DFT results

compound & symmetry & system & method & remark & result \\
\hline
orthorhombic potassium manganese iron arsenide (KMnFeAs$_{2}$) & Cmme, no. 67 & (110) facet, 9.7 Å thick layer & PBEsol & - & average nearest-neighbor distance 2.500 angstrom; height difference between the highest and lowest nuclei in the film 9.024 angstrom; minimum interatomic distance 2.236 angstrom \\
MnP-type nickel monosilicide & Pnma, no. 62 & (100) facet, 10.3 Å thick layer & PBEsol & - & average nearest-neighbor distance 2.262 angstrom; height difference between the highest and lowest nuclei in the film 9.335 angstrom; minimum interatomic distance 2.225 angstrom \\
tetragonal thorium silicide (Th$_{3}$Si$_{2}$) & P4/mbm, no. 127 & (101) facet, 3.6 Å thick layer & r2SCAN & - & average nearest-neighbor distance 2.775 angstrom; height difference between the highest and lowest nuclei in the film 2.934 angstrom; minimum interatomic distance 2.503 angstrom \\
hexagonal GeSb2Te4 & R-3m & (10-11) surface, 3.7 Å film & PBE & - & average nearest-neighbor distance 2.917 angstrom; height difference between the highest and lowest nuclei in the film 3.915 angstrom; minimum interatomic distance 2.878 angstrom \\
Bi5SbTe9 & Cm & sheet, 2 layers & PBE+D3(BJ) & - & average nearest-neighbor distance 3.063 angstrom; vertical distance between the top and bottom atoms 17.67 angstrom; average interlayer distance d 10.15 angstrom \\
In3AsSb2 & P-3m1 & (10-10) surface, 7.1 Å film & PBEsol & - & average nearest-neighbor distance 2.812 angstrom; height difference between the highest and lowest nuclei in the film 7.027 angstrom; minimum interatomic distance 2.683 angstrom \\
tetragonal HfZr$_{2}$CN$_{2}$ & I4mm, no. 107 & (110) facet, 4.6 Å thick layer & PBE & - & average nearest-neighbor distance 2.207 angstrom; height difference between the highest and lowest nuclei in the film 2.451 angstrom; minimum interatomic distance 2.108 angstrom \\
trigonal PtAsBr & P3m1, no. 156 & nanosheet, 3-layer slab & PBE+D3(BJ) & - & average nearest-neighbor distance 2.548 angstrom; vertical distance between the top and bottom atoms 14.95 angstrom; average interlayer distance d 5.951 angstrom \\
monoclinic tantalum tin sulfide (TaSnS$_{4}$) & P2/m, no. 10 & nanosheet, 1-layer & PBE+D3(BJ) & - & average nearest-neighbor distance 2.493 angstrom; vertical distance between the top and bottom atoms 2.904 angstrom; lattice parameter a 3.508 angstrom; unit-cell edge length b 6.464 angstrom \\
hafnium molybdenum sulfide (HfMo$_{2}$S$_{6}$) & - & nanosheet & PBEsol & - & average nearest-neighbor distance 2.432 angstrom; vertical distance between the top and bottom atoms 3.097 angstrom; lattice parameter a 5.673 angstrom; mean Mo–neighbor distance (6 nearest neighbors) 2.427 angstrom \\
monoclinic copper gallium bromide (CuGaBr$_{4}$) & P2/m, no. 10 & nanosheet, 3-layer slab & PBE+D3(BJ) & - & average nearest-neighbor distance 2.551 angstrom; vertical distance between the top and bottom atoms 15.27 angstrom; average interlayer distance d 6.108 angstrom \\
monoclinic hafnium cobalt nickel silicide (Hf$_{2}$CoNi$_{3}$Si$_{4}$) & Cm, no. 8 & (010) facet, 3.7 Å thick layer & PBEsol & doubtful: the cells may differ in a second way, such as a distortion that only some of them made, so their differences needn't come from the stated change & average nearest-neighbor distance 2.283 angstrom; height difference between the highest and lowest nuclei in the film 3.006 angstrom; minimum interatomic distance 2.186 angstrom \\
monoclinic BiSbTe$_{3}$ & C2/m, no. 12 & nanosheet, 2-layer slab & PBE+D3(BJ) & - & average nearest-neighbor distance 3.035 angstrom; vertical distance between the top and bottom atoms 17.61 angstrom; average interlayer distance d 10.10 angstrom \\
Nb2CN & P3m1 & (11-20) surface, 5.0 Å film & PBE & - & average nearest-neighbor distance 2.008 angstrom; height difference between the highest and lowest nuclei in the film 3.482 angstrom; minimum interatomic distance 1.993 angstrom \\
triclinic La$_{3}$SiI$_{5}$ & P$\bar{1}$, no. 2 & (100) facet, 7.8 Å thick layer & r2SCAN & - & average nearest-neighbor distance 2.974 angstrom; height difference between the highest and lowest nuclei in the film 7.172 angstrom; minimum interatomic distance 2.230 angstrom \\
Ti$_{2}$CSn MAX phase & P6$_{3}$/mmc, no. 194 & (11$\bar{2}$0) facet, 6.3 Å thick layer & PBE & - & average nearest-neighbor distance 2.255 angstrom; height difference between the highest and lowest nuclei in the film 4.917 angstrom; minimum interatomic distance 2.005 angstrom \\